Zr3Sr4O10 in I4/mmm
functional: DFT (PBEsol)
volume per atom: 14.6 Å³/atom

HfZrNi4 in F-43m
functional: HSE06 hybrid DFT
volume per atom: 13.7 Å³/atom